Calculated properties

r2SCAN+rVV10 gives YSbTe (P4/nmm) a Bader volume averaged over Y sites of 16.2 Å^3, a Bader volume averaged over Sb sites of 30.2 Å^3 and a Bader volume averaged over Te sites of 37.4 Å^3.